Within r²SCAN, Mg2La2Pd (I4/mmm) (-1.5% biaxial strain in the (001) plane) is found to have a unit-cell edge length a of 3.599 Å, a c of 20.86 Å, a mass per unit volume of 5.321 g cm⁻³, a mean nearest-neighbour (NN) spacing of 3.106 Å, a distance from palladium to the closest atom in its first coordination shell of 3.123 Å and a largest Pd–ligand distance in the first coordination shell of 3.123 Å.
Within GGA-PBEsol, VMoSi (Ima2) (on the lattice of TiMoSi) is found to have a calculated energy gap of 0.00 eV.
Cd2AgZn (Pm) was studied in r²SCAN, where its electronic DOS in a window of about ±0.2 eV centered on the Fermi energy equals 0.238 states/eV per atom, its G_Hill equals 13.78 GPa, its Young's modulus E in the Hill approximation equals 38.97 GPa, its isotropically averaged Drude plasma energy equals 7.864 eV, its (ρλ)_avg over directions equals 11.11 10⁻¹⁶ Ω m² and its VRH Poisson's ratio equals 0.414.
Within BLYP, BaSrF2 (R-3m) (+1.5% biaxial strain in the (0001) plane) (remark: without LO-TO splitting) is found to have a maximum zone-center phonon frequency (no LO-TO splitting) of 274 1/cm.